Relaxed structures from a DFT study of the etch step (*Ge)GeH(OH)2 + HF(g) + H2O(g) → *GeH + GeHF(OH)2(g) + H2O(g) (HF breaking the last Ge-Ge back bond, with H2O as the proton's relay) on Ge(111), with one H on each top Ge atom

They can include metastable forms, forms that only their symmetry keeps from distorting, and reference structures, such as a clean host or a free molecule. Many lattices were held, and may come from another functional. Learned potentials proposed many of the starting structures, and made any amorphous part.

A slab (1 F, 55 Ge, 23 H and 3 O atoms), relaxed in r2SCAN+rVV10 with the first 27 atoms held:
82
Lattice="11.9997 0 0 -5.9999 10.3921 0 0 0 27.5" pbc="T T F"
H 0 0 6
H 4 0 6
H 8 0 6
H -2 3.464 6
H 2 3.464 6
H 6 3.464 6
H -4 6.928 6
H 0 6.928 6
H 4 6.928 6
Ge 0 0 7.541
Ge 4 0 7.541
Ge 8 0 7.541
Ge -2 3.464 7.541
Ge 2 3.464 7.541
Ge 6 3.464 7.541
Ge -4 6.928 7.541
Ge 0 6.928 7.541
Ge 4 6.928 7.541
Ge 0 2.309 8.358
Ge 4 2.309 8.358
Ge 8 2.309 8.358
Ge -2 5.773 8.358
Ge 2 5.773 8.358
Ge 6 5.773 8.358
Ge -4 9.237 8.358
Ge 0 9.237 8.358
Ge 4 9.237 8.358
Ge -0.001 2.309 10.794
Ge 3.996 2.314 10.797
Ge 8.001 2.312 10.794
Ge -2.001 5.77 10.797
Ge 2.003 5.77 10.799
Ge 6.002 5.771 10.803
Ge -3.996 9.236 10.793
Ge 0 9.232 10.784
Ge 4.005 9.237 10.795
Ge 5.999 1.148 11.584
Ge 1.999 1.152 11.611
Ge 10.001 1.154 11.612
Ge 0.003 4.616 11.619
Ge 4.003 4.621 11.641
Ge 8.002 4.617 11.629
Ge -1.995 8.08 11.61
Ge 2.002 8.083 11.601
Ge 6.007 8.082 11.615
Ge 5.998 1.139 14.009
Ge 2.006 8.082 14.04
Ge 2.001 1.152 14.053
Ge 10.007 1.159 14.055
Ge 0.001 4.616 14.066
Ge 4.006 4.607 14.099
Ge 8.007 4.621 14.077
Ge -1.999 8.074 14.051
Ge 6.018 8.09 14.059
Ge 7.999 0.006 14.818
Ge 6.019 3.428 14.824
Ge 0.01 6.928 14.841
Ge 4.014 6.938 14.845
Ge -1.993 10.387 14.823
Ge 0.003 0.002 14.855
Ge -1.996 3.462 14.861
Ge 1.996 3.454 14.859
Ge -3.993 6.928 14.865
H 4.029 0.015 16.375
H 7.967 0.034 16.366
H 6.034 3.311 16.363
H 1.995 3.424 16.409
H -1.987 3.458 16.409
H 0.017 6.934 16.392
H -3.96 6.954 16.408
H -5.994 10.39 16.403
Ge 3.879 7.311 17.246
H 3.045 8.526 17.665
F 6.752 5.155 17.916
O 3.015 5.857 17.944
H 6.006 6.756 17.99
H 4.55 3.151 18.136
O 5.409 7.521 18.092
H 5.986 4.612 18.227
H 4.012 4.596 18.402
O 4.729 3.95 18.642
H 2.423 6.111 18.661

A slab (1 F, 55 Ge, 23 H and 3 O atoms), relaxed in r2SCAN+rVV10 with the first 27 atoms held:
82
Lattice="11.9997 0 0 -5.9999 10.3921 0 0 0 27.5" pbc="T T F"
H 0 0 6
H 4 0 6
H 8 0 6
H -2 3.464 6
H 2 3.464 6
H 6 3.464 6
H -4 6.928 6
H 0 6.928 6
H 4 6.928 6
Ge 0 0 7.541
Ge 4 0 7.541
Ge 8 0 7.541
Ge -2 3.464 7.541
Ge 2 3.464 7.541
Ge 6 3.464 7.541
Ge -4 6.928 7.541
Ge 0 6.928 7.541
Ge 4 6.928 7.541
Ge 0 2.309 8.358
Ge 4 2.309 8.358
Ge 8 2.309 8.358
Ge -2 5.773 8.358
Ge 2 5.773 8.358
Ge 6 5.773 8.358
Ge -4 9.237 8.358
Ge 0 9.237 8.358
Ge 4 9.237 8.358
Ge -0.004 2.307 10.794
Ge 4.001 2.311 10.797
Ge 8.004 2.31 10.795
Ge -2.001 5.779 10.792
Ge 2 5.784 10.794
Ge 5.998 5.784 10.794
Ge -4.01 9.227 10.796
Ge 0.012 9.231 10.801
Ge 4 9.227 10.797
Ge 2.002 1.148 11.596
Ge 10 1.146 11.614
Ge 6.003 1.152 11.609
Ge 0.001 4.619 11.6
Ge 4 4.624 11.604
Ge 7.999 4.622 11.606
Ge -1.998 8.089 11.609
Ge 5.993 8.081 11.644
Ge 2.01 8.08 11.65
Ge 1.997 1.123 14.038
Ge -0.025 4.637 14.044
Ge 4.002 4.744 14.049
Ge 6.021 1.131 14.057
Ge 10.007 1.145 14.059
Ge 8.023 4.648 14.053
Ge 2.112 8.014 14.101
Ge 5.9 8.022 14.091
Ge -2 8.075 14.052
Ge 2.013 3.469 14.719
Ge 5.991 3.48 14.742
Ge 9.999 3.454 14.842
Ge 0.027 6.948 14.823
Ge 7.975 6.958 14.838
Ge 2.021 10.35 14.838
Ge -1.991 10.386 14.83
Ge 6.001 10.357 14.83
Ge 4.013 6.903 15.253
H 1.964 3.46 16.32
H 6.024 3.515 16.339
H 0.019 0.014 16.383
H 4 0.006 16.385
H 8.022 0.009 16.395
H -1.995 3.476 16.393
H -3.989 6.926 16.392
H -0.026 6.899 16.378
H 3.163 3.757 17.032
H 4.787 3.896 17.072
H 4.876 8.32 17.281
O 3.955 3.95 17.637
H 1.833 7.774 17.639
H 3.827 4.885 18.043
O 4.564 8.598 18.16
Ge 3.057 7.797 18.518
F 3.471 6.057 18.81
O 2.633 8.347 20.122
H 3.407 8.67 20.596

A slab (1 F, 55 Ge, 23 H and 3 O atoms), relaxed in r2SCAN+rVV10 with the first 27 atoms held:
82
Lattice="11.9997 0 0 -5.9999 10.3921 0 0 0 27.5" pbc="T T F"
H 0 0 6
H 4 0 6
H 8 0 6
H -2 3.464 6
H 2 3.464 6
H 6 3.464 6
H -4 6.928 6
H 0 6.928 6
H 4 6.928 6
Ge 0 0 7.541
Ge 4 0 7.541
Ge 8 0 7.541
Ge -2 3.464 7.541
Ge 2 3.464 7.541
Ge 6 3.464 7.541
Ge -4 6.928 7.541
Ge 0 6.928 7.541
Ge 4 6.928 7.541
Ge 0 2.309 8.358
Ge 4 2.309 8.358
Ge 8 2.309 8.358
Ge -2 5.773 8.358
Ge 2 5.773 8.358
Ge 6 5.773 8.358
Ge -4 9.237 8.358
Ge 0 9.237 8.358
Ge 4 9.237 8.358
Ge -0.004 2.308 10.793
Ge 3.999 2.312 10.796
Ge 8.002 2.31 10.794
Ge -1.998 5.774 10.792
Ge 2 5.782 10.794
Ge 5.996 5.78 10.792
Ge -4.009 9.225 10.797
Ge 0.012 9.226 10.802
Ge 3.998 9.227 10.796
Ge 2 1.147 11.596
Ge 10 1.147 11.608
Ge 6.001 1.15 11.603
Ge 0.003 4.617 11.606
Ge 3.999 4.623 11.607
Ge 8 4.621 11.603
Ge -1.998 8.084 11.611
Ge 5.992 8.078 11.639
Ge 2.01 8.077 11.653
Ge 1.994 1.116 14.037
Ge 6.015 1.13 14.049
Ge 8.02 4.64 14.049
Ge 10.003 1.145 14.051
Ge -0.021 4.637 14.052
Ge 3.995 4.75 14.053
Ge 2.109 8.016 14.106
Ge 5.895 8.015 14.084
Ge -1.992 8.072 14.056
Ge 2.014 3.46 14.722
Ge 5.984 3.478 14.732
Ge 9.999 3.451 14.84
Ge 0.033 6.946 14.84
Ge 7.978 6.954 14.825
Ge 5.993 10.348 14.825
Ge -1.992 10.385 14.833
Ge 2.016 10.355 14.831
Ge 4.006 6.908 15.264
H 1.968 3.439 16.323
H 6.022 3.507 16.33
H 4.006 0.009 16.388
H 8.016 0.015 16.387
H 9.997 3.46 16.392
H -3.99 6.914 16.38
H -0.004 6.904 16.394
H 5.999 10.387 16.38
H 3.168 3.707 17.041
H 4.794 3.837 17.077
H 5.772 7.451 17.213
O 3.963 3.886 17.647
H 2.976 8.512 18.01
H 3.844 4.819 18.057
O 5.73 7.62 18.17
Ge 4.068 7.729 18.688
F 3.487 6.019 18.781
O 4.152 8.18 20.374
H 5.007 7.958 20.758

A slab (1 F, 55 Ge, 23 H and 3 O atoms), relaxed in r2SCAN+rVV10 with the first 27 atoms held:
82
Lattice="11.9997 0 0 -5.9999 10.3921 0 0 0 27.5" pbc="T T F"
H 0 0 6
H 4 0 6
H 8 0 6
H -2 3.464 6
H 2 3.464 6
H 6 3.464 6
H -4 6.928 6
H 0 6.928 6
H 4 6.928 6
Ge 0 0 7.541
Ge 4 0 7.541
Ge 8 0 7.541
Ge -2 3.464 7.541
Ge 2 3.464 7.541
Ge 6 3.464 7.541
Ge -4 6.928 7.541
Ge 0 6.928 7.541
Ge 4 6.928 7.541
Ge 0 2.309 8.358
Ge 4 2.309 8.358
Ge 8 2.309 8.358
Ge -2 5.773 8.358
Ge 2 5.773 8.358
Ge 6 5.773 8.358
Ge -4 9.237 8.358
Ge 0 9.237 8.358
Ge 4 9.237 8.358
Ge 0.002 2.309 10.793
Ge 4.001 2.32 10.799
Ge 7.999 2.305 10.791
Ge -1.998 5.772 10.792
Ge 2.008 5.77 10.8
Ge 5.992 5.769 10.799
Ge -3.999 9.238 10.792
Ge 0.002 9.238 10.792
Ge 4 9.235 10.794
Ge 2.005 1.154 11.608
Ge 5.998 1.154 11.611
Ge 10.002 1.153 11.606
Ge 0.004 4.618 11.609
Ge 8.001 4.614 11.597
Ge -1.997 8.083 11.605
Ge 2 8.08 11.613
Ge 6.005 8.081 11.609
Ge 4.001 4.619 11.658
Ge 2.006 1.156 14.049
Ge 10.001 1.151 14.047
Ge 8.004 4.595 14.034
Ge -1.986 8.083 14.047
Ge 6.002 1.154 14.055
Ge 0.008 4.614 14.05
Ge 4.003 4.617 14.12
Ge 2.004 8.081 14.054
Ge 5.998 8.079 14.051
Ge 0.007 0 14.827
Ge -1.99 3.459 14.832
Ge -3.987 6.909 14.792
Ge 0.007 6.92 14.842
Ge -1.997 10.389 14.846
Ge 2.004 10.389 14.84
Ge 1.994 3.454 14.864
Ge 6.017 3.454 14.861
Ge 4.002 6.94 14.858
H 0.005 0.008 16.379
H 1.936 3.409 16.407
H 6.095 3.425 16.405
H 10.001 3.457 16.383
H 8.039 6.848 16.35
H -0.002 6.922 16.392
H 4.009 7.028 16.394
H -2 10.379 16.396
H 2.017 10.389 16.391
H -4.054 8.251 17.464
O 3.928 4.748 17.672
H 4.694 5.26 17.968
H 3.978 3.928 18.173
O -4.319 8.741 18.258
F 6.082 6.466 18.443
H 4.872 8.797 18.361
Ge 6.145 8.168 18.88
O 6.209 8.297 20.621
H 7.112 8.203 20.945

A slab (1 F, 55 Ge, 23 H and 3 O atoms), relaxed in r2SCAN+rVV10 with the first 27 atoms held:
82
Lattice="11.9997 0 0 -5.9999 10.3921 0 0 0 27.5" pbc="T T F"
H 0 0 6
H 4 0 6
H 8 0 6
H -2 3.464 6
H 2 3.464 6
H 6 3.464 6
H -4 6.928 6
H 0 6.928 6
H 4 6.928 6
Ge 0 0 7.541
Ge 4 0 7.541
Ge 8 0 7.541
Ge -2 3.464 7.541
Ge 2 3.464 7.541
Ge 6 3.464 7.541
Ge -4 6.928 7.541
Ge 0 6.928 7.541
Ge 4 6.928 7.541
Ge 0 2.309 8.358
Ge 4 2.309 8.358
Ge 8 2.309 8.358
Ge -2 5.773 8.358
Ge 2 5.773 8.358
Ge 6 5.773 8.358
Ge -4 9.237 8.358
Ge 0 9.237 8.358
Ge 4 9.237 8.358
Ge 0.001 2.305 10.795
Ge 4.002 2.309 10.799
Ge 8 2.305 10.794
Ge -2.001 5.771 10.789
Ge 2.006 5.766 10.797
Ge 5.997 5.77 10.798
Ge -4 9.242 10.794
Ge -0.003 9.237 10.793
Ge 4.003 9.237 10.794
Ge 2.003 1.156 11.621
Ge 6.002 1.151 11.617
Ge 10.001 1.152 11.616
Ge -0.001 4.616 11.602
Ge 4.004 4.612 11.637
Ge 8.003 4.616 11.604
Ge -2.002 8.079 11.606
Ge 2.001 8.078 11.599
Ge 6.004 8.08 11.612
Ge -0.001 4.606 14.04
Ge 8.003 4.616 14.041
Ge -2.015 8.091 14.048
Ge 2.002 8.082 14.041
Ge 10.002 1.15 14.06
Ge 2.003 1.154 14.065
Ge 6.001 1.153 14.06
Ge 4.006 4.597 14.092
Ge 6.008 8.081 14.056
Ge -2.001 3.463 14.837
Ge -0.009 6.923 14.8
Ge 4.004 6.921 14.836
Ge 2.002 10.386 14.846
Ge 4.004 0.001 14.855
Ge 1.987 3.46 14.858
Ge 6.028 3.456 14.858
Ge 8.002 6.916 14.85
Ge -5.997 10.389 14.85
H 6.116 3.441 16.396
H -1.991 3.47 16.387
H 1.913 3.458 16.398
H -0.021 6.93 16.362
H 8.004 6.914 16.399
H -5.993 10.389 16.4
H -1.99 10.375 16.402
H 2.005 10.366 16.397
H 1.63 6.732 17.281
Ge 4.003 6.963 17.27
F 4.113 3.205 17.828
H 4.856 4.87 17.832
O 2.353 6.471 17.869
H 4.357 8.297 17.939
O 5.078 5.797 18.039
H 3.307 3.476 18.335
H 2.141 4.998 18.629
O 2.134 4.074 18.992
H 2.249 4.161 19.944

A slab (1 F, 55 Ge, 23 H and 3 O atoms), relaxed in r2SCAN+rVV10 with the first 27 atoms held:
82
Lattice="11.9997 0 0 -5.9999 10.3921 0 0 0 27.5" pbc="T T F"
H 0 0 6
H 4 0 6
H 8 0 6
H -2 3.464 6
H 2 3.464 6
H 6 3.464 6
H -4 6.928 6
H 0 6.928 6
H 4 6.928 6
Ge 0 0 7.541
Ge 4 0 7.541
Ge 8 0 7.541
Ge -2 3.464 7.541
Ge 2 3.464 7.541
Ge 6 3.464 7.541
Ge -4 6.928 7.541
Ge 0 6.928 7.541
Ge 4 6.928 7.541
Ge 0 2.309 8.358
Ge 4 2.309 8.358
Ge 8 2.309 8.358
Ge -2 5.773 8.358
Ge 2 5.773 8.358
Ge 6 5.773 8.358
Ge -4 9.237 8.358
Ge 0 9.237 8.358
Ge 4 9.237 8.358
Ge -0.001 2.311 10.781
Ge 4.007 2.301 10.795
Ge 7.99 2.306 10.797
Ge -2 5.779 10.797
Ge 2 5.779 10.798
Ge 6.001 5.77 10.792
Ge -3.989 9.234 10.793
Ge 0.002 9.238 10.809
Ge 3.992 9.234 10.796
Ge 1.996 1.155 11.59
Ge 10.001 1.156 11.589
Ge 0.001 4.616 11.599
Ge 4 4.613 11.601
Ge 8.003 4.617 11.611
Ge -1.993 8.082 11.646
Ge 2 8.082 11.649
Ge 6.004 8.083 11.591
Ge 6.001 1.149 11.652
Ge 2.008 1.161 14.021
Ge 9.997 1.157 14.018
Ge 0.003 4.62 14.034
Ge 4 4.597 14.042
Ge 6.019 8.079 14.027
Ge 5.994 1.147 14.109
Ge 8.004 4.614 14.054
Ge -1.988 8.092 14.1
Ge 1.994 8.087 14.109
Ge 0.002 0.005 14.795
Ge -1.988 3.457 14.824
Ge 1.992 3.459 14.836
Ge -3.991 6.921 14.844
Ge 4.021 6.914 14.808
Ge 3.973 0.013 14.873
Ge 8.024 0.017 14.867
Ge 6.006 3.467 14.856
Ge 0.001 6.904 14.876
H 3.842 0.08 16.405
H 8.161 0.085 16.406
H -1.981 3.44 16.375
H 1.998 3.446 16.383
H 6.001 3.495 16.407
H 0.008 6.791 16.417
H 7.976 6.92 16.395
H 5.99 10.388 16.357
F -0.099 9.35 17.032
Ge 4.245 6.801 17.223
H 4.553 9.155 17.373
H 0.574 9.068 17.669
H 5.517 6.14 17.766
O 4.142 8.484 17.933
O 2.921 5.967 18.054
H 2.142 6.537 18.131
H 2.576 8.7 18.427
O 1.617 8.551 18.65
H 1.496 8.803 19.57

A slab (1 F, 55 Ge, 23 H and 3 O atoms), relaxed in r2SCAN+rVV10 with the first 27 atoms held:
82
Lattice="11.9997 0 0 -5.9999 10.3921 0 0 0 27.5" pbc="T T F"
H 0 0 6
H 4 0 6
H 8 0 6
H -2 3.464 6
H 2 3.464 6
H 6 3.464 6
H -4 6.928 6
H 0 6.928 6
H 4 6.928 6
Ge 0 0 7.541
Ge 4 0 7.541
Ge 8 0 7.541
Ge -2 3.464 7.541
Ge 2 3.464 7.541
Ge 6 3.464 7.541
Ge -4 6.928 7.541
Ge 0 6.928 7.541
Ge 4 6.928 7.541
Ge 0 2.309 8.358
Ge 4 2.309 8.358
Ge 8 2.309 8.358
Ge -2 5.773 8.358
Ge 2 5.773 8.358
Ge 6 5.773 8.358
Ge -4 9.237 8.358
Ge 0 9.237 8.358
Ge 4 9.237 8.358
Ge -0.001 2.308 10.78
Ge 4.005 2.302 10.796
Ge 7.989 2.306 10.796
Ge -2.002 5.778 10.796
Ge 1.999 5.781 10.797
Ge 6.001 5.771 10.793
Ge -3.993 9.233 10.797
Ge 0 9.24 10.806
Ge 3.99 9.233 10.797
Ge 1.995 1.154 11.594
Ge 5.999 1.15 11.649
Ge 10.001 1.156 11.588
Ge 0 4.614 11.591
Ge 4 4.615 11.6
Ge 8.001 4.616 11.611
Ge -1.993 8.082 11.642
Ge 1.996 8.084 11.648
Ge 5.999 8.082 11.599
Ge 2.011 1.154 14.026
Ge 9.993 1.157 14.016
Ge 0 4.619 14.022
Ge 4.002 4.6 14.041
Ge 6.007 8.081 14.042
Ge 5.995 1.151 14.104
Ge 8.001 4.608 14.056
Ge -1.977 8.094 14.096
Ge 1.988 8.09 14.107
Ge -0.001 0.01 14.8
Ge -1.986 3.457 14.824
Ge 1.99 3.459 14.82
Ge -3.986 6.923 14.824
Ge 4.007 6.912 14.819
Ge 3.982 0.011 14.878
Ge 8.02 0.019 14.867
Ge 6.001 3.467 14.861
Ge 0.004 6.897 14.877
H 11.99 0.005 16.362
H 3.862 0.071 16.411
H 8.156 0.108 16.402
H -1.975 3.443 16.374
H 1.992 3.455 16.371
H 5.996 3.499 16.408
H 0.009 6.764 16.413
H -3.99 6.929 16.384
F -0.042 9.269 16.985
Ge 4.123 6.861 17.246
H 6.407 6.406 17.309
H 4.526 9.195 17.36
H 0.596 9.186 17.723
O 5.641 6.149 17.837
O 4.015 8.563 17.881
H 3.038 6.162 18.06
H 2.514 8.966 18.507
O 1.58 9.032 18.832
H 1.56 9.741 19.481

A slab (1 F, 55 Ge, 23 H and 3 O atoms), relaxed in r2SCAN+rVV10 with the first 27 atoms held:
82
Lattice="11.9997 0 0 -5.9999 10.3921 0 0 0 27.5" pbc="T T F"
H 0 0 6
H 4 0 6
H 8 0 6
H -2 3.464 6
H 2 3.464 6
H 6 3.464 6
H -4 6.928 6
H 0 6.928 6
H 4 6.928 6
Ge 0 0 7.541
Ge 4 0 7.541
Ge 8 0 7.541
Ge -2 3.464 7.541
Ge 2 3.464 7.541
Ge 6 3.464 7.541
Ge -4 6.928 7.541
Ge 0 6.928 7.541
Ge 4 6.928 7.541
Ge 0 2.309 8.358
Ge 4 2.309 8.358
Ge 8 2.309 8.358
Ge -2 5.773 8.358
Ge 2 5.773 8.358
Ge 6 5.773 8.358
Ge -4 9.237 8.358
Ge 0 9.237 8.358
Ge 4 9.237 8.358
Ge 0.001 2.311 10.795
Ge 4.004 2.307 10.791
Ge 8.002 2.319 10.798
Ge -2.007 5.77 10.801
Ge 2.001 5.773 10.793
Ge 6.012 5.766 10.798
Ge -3.995 9.238 10.793
Ge 0.001 9.234 10.789
Ge 3.999 9.24 10.792
Ge 6.006 1.149 11.598
Ge 2.004 1.156 11.608
Ge 10 1.156 11.612
Ge 0.001 4.62 11.613
Ge 4.005 4.617 11.601
Ge -1.996 8.081 11.615
Ge 2.002 8.083 11.606
Ge 6.003 8.081 11.596
Ge 8.005 4.618 11.663
Ge 6.006 1.149 14.034
Ge 4.006 4.61 14.04
Ge 1.998 8.091 14.049
Ge 6.01 8.083 14.036
Ge 2.015 1.159 14.05
Ge 9.996 1.164 14.055
Ge -0.001 4.616 14.054
Ge 8.005 4.614 14.125
Ge -1.996 8.084 14.06
Ge 0.005 0.006 14.813
Ge 4.013 0.003 14.841
Ge 8.003 0.004 14.85
Ge 5.99 3.443 14.844
Ge 2.004 3.469 14.839
Ge 0.005 6.925 14.844
Ge 4.005 6.925 14.816
Ge -1.982 3.458 14.877
Ge -3.997 6.942 14.861
H 0.033 0.01 16.371
H 4.023 0.024 16.393
H 7.993 0.006 16.398
H -1.93 3.429 16.419
H 5.918 3.382 16.384
H 2.023 3.469 16.391
H 0.009 6.927 16.393
H -4.017 7.02 16.408
Ge 4.003 6.965 17.248
H 4.984 9.078 17.349
H 6.134 5.93 17.482
F 7.918 4.676 17.616
O 5.257 5.839 17.886
O 4.315 8.607 17.862
H 2.753 6.51 17.995
H 7.364 4.205 18.265
H 5.613 4.412 18.906
H 5.854 2.881 19.002
O 6.248 3.732 19.219
